| Compound | System | Method | Remark | Result |
|---|---|---|---|---|
| gas-phase reaction BBr3 + CH3C(O)OH → BBr2OC(CH3)(O) + HBr | - | ωB97X-D3(BJ) | - | entropy change from separated reactants to the transition state on the singlet potential energy surface at 298 K and 1 bar -171.8 J/(mol K); change in zero-point energy on going from the free reactants to the singlet transition state -8.8 kJ mol⁻¹ |
| gas-phase protolysis Ti(N(CH3)2)2Cl2 + CH3OH → Ti(N(CH3)2)(CH3O)Cl2 + HN(CH3)2 | - | ωB97X-D3(BJ) | - | entropy change from separated reactants to the transition state on the singlet potential energy surface at 298 K and 1 bar -184.8 J/(mol K); change in zero-point energy on going from the free reactants to the singlet transition state -2.5 kJ mol⁻¹ |
| gas-phase reaction Hf(CH3O)3I + HI → Hf(CH3O)2I2 + CH3OH | - | ωB97X-D3(BJ) | - | entropy change from separated reactants to the transition state on the singlet potential energy surface at 298 K and 1 bar -155.6 J/(mol K); change in zero-point energy on going from the free reactants to the singlet transition state 2.6 kJ mol⁻¹ |
| gas-phase reaction SiHCl2I + HI → SiCl2I2 + H2 | - | ωB97X-D3(BJ) | - | entropy change from separated reactants to the transition state on the singlet potential energy surface at 298 K and 1 bar -143.8 J/(mol K); change in zero-point energy on going from the free reactants to the singlet transition state 0.8 kJ mol⁻¹ |
| gas-phase reaction TiClI3 + HCl → TiCl2I2 + HI | - | ωB97X-D3(BJ) | - | entropy change from separated reactants to the transition state on the singlet potential energy surface at 298 K and 1 bar -131.7 J/(mol K); change in zero-point energy on going from the free reactants to the singlet transition state -5.5 kJ mol⁻¹ |
| AlH2(CH3) + SiH4 → AlH3 + SiH3CH3 (gas-phase ligand exchange) | - | ωB97X-D3(BJ) | - | entropy change from separated reactants to the transition state on the singlet potential energy surface at 298 K and 1 bar -155.3 J/(mol K); change in zero-point energy on going from the free reactants to the singlet transition state 14.6 kJ mol⁻¹ |
| gas-phase reaction NbCl2F3 + HCl → NbCl3F2 + HF | - | ωB97X-D3(BJ) | - | entropy change from separated reactants to the transition state on the singlet potential energy surface at 298 K and 1 bar -150.9 J/(mol K); change in zero-point energy on going from the free reactants to the singlet transition state 1.0 kJ mol⁻¹ |
| gas-phase reaction RhF6 + CH3OH → Rh(CH3O)F5 + HF | - | ωB97X-D3(BJ) | a structure keeps a stray imaginary mode | ΔS‡(298 K, 1 bar), quartet surface, from separated reactants -111.9 J/(mol K); zero-point energy contribution to the activation enthalpy on the quartet path relative to isolated reactants -9.5 kJ mol⁻¹ |
| gas-phase ligand exchange Rh(Me-amd)(CO)2 + SiH2Cl2 → RhCl(CO)2 + SiH2ClN(C(CH3)(NCH3))(CH3) | Me-amd: N,N'-dimethylacetamidinate | ωB97X-D3(BJ) | - | entropy change from separated reactants to the transition state on the singlet potential energy surface at 298 K and 1 bar -199.8 J/(mol K); change in zero-point energy on going from the free reactants to the singlet transition state 9.8 kJ mol⁻¹ |
| gas-phase reaction V(N(CH3)2)4 + N2H4 → V(N(CH3)2)3(NH2NH) + HN(CH3)2 | - | ωB97X-D3(BJ) | - | entropy of the doublet transition state relative to the separated reactants at 298 K and 1 bar -179.6 J/(mol K); ΔZPVE from the separated reactants to the doublet TS -0.8 kJ mol⁻¹ |